DFT results

BaCuAgO2 (space group C2/c) / PBEsol / volume: 17 A^3/atom
AlNb2C (space group Cm, monoclinic) / WC / calculated bandgap energy: 0.0 eV; vs measured: AlNb2C (MAX phase): band gap 0 eV (metallic, no gap)
(0001) AmCl3 surface (space group P6_3/m, hexagonal), 4.1 Å thin film / PBEsol (remark: doubtful) / E_vac − EF: 6.3 eV
SrCaSi (space group P31m, trigonal), neutral calcium-on-strontium antisite (Ca_{Sr}), supercell size: 27 atoms, reference: pure elements / GAM (remark: doubtful: it includes the strain energy of another functional's geometry) / defect formation enthalpy ΔHf: -0.1 eV
Zr4GeSi (space group P4/mcc), neutral Ge-on-Si antisite, 24-atom cell / r²SCAN / average outward breathing displacement of the defect's nearest neighbours: 0.019 Å / largest host-atom relaxation distance: 0.036 Å
(010) UReB4 surface (space group Cmmm, orthorhombic), 13.9 Å thin film / SevenNet-0 (machine-learned potential) / surface formation energy: 2.0 J m-2
fcc Ag, platinum substitutional (Pt_{Ag}), 12.5% Pt doping / PBEsol / density of electronic states g(E) within roughly 0.4 eV on either side of the Fermi level: 0.260 states/eV per atom
(110) La2ScAg surface (space group P4mm, tetragonal), 20.1 Å thin film / HSE06 / calculated bandgap energy: 0.0 eV
(110) NbCr surface (space group Pm-3m, cubic), 8.7 Å thin film / r²SCAN / mean NN distance: 2.594 Å / geometric slab thickness excluding atomic radii: 6.481 Å / minimum interatomic distance: 2.568 Å
LaCo2B2 (space group I4/mmm) / PBEsol / volume: 13 A^3/atom
InAl5N5As (space group P3m1), S substituting for N (site 1 of 5), 1 in 15 / vdW-DF3-opt1 / density of electronic states g(E) within roughly 0.4 eV on either side of the Fermi level: 0.134 states/eV per atom
Fe4CoPt3 (space group C2/m, monoclinic), copper incorporated on the platinum sublattice (Cu_{Pt}) (next to 4 Co and 8 Fe), 1 of 12 replaced / r²SCAN+rVV10 (remark: doubtful: the cells may differ in a second way, such as a distortion that only some of them made, so their differences needn't come from the stated change) / energy of substitution: 0.8 eV
CaRh2P2 (space group I4/mmm, tetragonal) / HSEsol / density of electronic states g(E) within roughly 0.4 eV on either side of the Fermi level: 0.385 states/eV per atom
BaSrMn2O5 (space group P4/mmm, tetragonal), neutral strontium interstitial (Sr_{i}), supercell size: 36 atoms, reference: pure elements / r²SCAN (remark: not the ground state) / defect formation enthalpy ΔHf: 3.3 eV
(110) Sc3GaO surface (space group Cmcm, orthorhombic), 6.4 Å thin film / GAM / E_vac − EF: 3.1 eV
(10-10) Ta2PdAl3 surface (space group P6_3/mmc, hexagonal), 8.9 Å thin film / r²SCAN+SOC (remark: doubtful: it includes the strain energy of another functional's geometry) / surface formation energy: 2.3 J m-2
Mg5MnS6 (space group C2/m, monoclinic) / vdW-DF-cx / largest on-site spin moment: 4.376 μB
(110) MgMnRhPt surface (space group F-43m, cubic), 4.3 Å thin film / PBEsol+SOC / E_vac − EF: 4.3 eV
(110) Ce2Si7 surface (space group Cmmm, orthorhombic), 17.1 Å thin film / PBEsol (remark: doubtful: the average over energy may be far from the value at the Fermi level itself, and can even change the other way) / density of electronic states g(E) within roughly 0.2 eV on either side of the Fermi level: 0.947 states/eV per atom
SnHgMg2S3Te (space group Imm2) / r²SCAN (remark: doubtful: the cell and its end members may not have kept one structure) / E_mix (ref. Hg2Mg2S3Te and Sn2Mg2S3Te, both P4mm): 5.983 meV atom⁻¹
(010) SrLaO4 surface (space group Cm, monoclinic), 8.1 Å thin film / HSE06 (remark: doubtful: it includes the strain energy of another functional's geometry) / surface formation energy: 0.7 J m-2
(110) MgScAu2 surface (space group Fm-3m, cubic), 9.3 Å thin film / HSE12s (remark: doubtful: it includes the strain energy of another functional's geometry) / surface formation energy: 1.1 J m-2
NbWCr2 (space group P4/mmm, tetragonal) / HSE06 / density of electronic states g(E) within roughly 0.4 eV on either side of the Fermi level: 0.528 states/eV per atom
L12 AuCu3 (space group Pm-3m), Cd substituting for Cu, 1 in 24 / r²SCAN+SOC (remark: doubtful) / density of electronic states g(E) within roughly 0.4 eV on either side of the Fermi level: 0.286 states/eV per atom
La2Ir4CuGa3 (space group P-4m2, tetragonal) / HSE06 / density of electronic states g(E) within roughly 0.4 eV on either side of the Fermi level: 0.323 states/eV per atom
Rh2NiAl (space group Fm-3m), (110) surface, 8.3 Å film / PBEsol / net magnetization: 0.3 μB/atom
kotoite-type Co3B2O6, copper incorporated on the cobalt sublattice (Cu_{Co}) (site 1 of 2), 1 of 12 replaced / HSE06 (remark: not the ground state) / lattice parameter along the a axis: 4.511 Å / unit-cell edge length b: 5.485 Å / length of lattice vector c: 8.457 Å / average bond length at the dopant site (6 nearest neighbors): 2.100 Å / ΔV_atom/V_atom: 0.069 %
Zn3CdAs4O14 (space group P1) / r²SCAN0 / calculated bandgap energy: 5.0 eV
TlGaO2 (space group Ima2) / DD-RSH-CAM+SOC / calculated maximum gap around the Fermi energy: 3.551 eV / calculated gap between the highest occupied and lowest unoccupied levels: 3.551 eV
(100) TlAsSe3 surface (space group P2_1, monoclinic), 14.3 Å thin film / HSE06 / calculated bandgap energy: 1.5 eV
ZrNb2MoS8 (space group P3m1, trigonal), neutral molybdenum-on-niobium antisite (Mo_{Nb}) (site 2 of 2), supercell size: 36 atoms, reference: pure elements / mBEEF (remark: doubtful: it includes the strain energy of another functional's geometry) / defect formation enthalpy ΔHf: 1.1 eV
CuInTe2 (space group Pmn2_1, orthorhombic), neutral copper-on-tellurium antisite (Cu_{Te}) (next to 3 Cu and 1 In), supercell size: 32 atoms, reference: pure elements / r²SCAN+D4+SOC (remark: doubtful: it includes the strain energy of another functional's geometry) / defect formation enthalpy ΔHf: 2.2 eV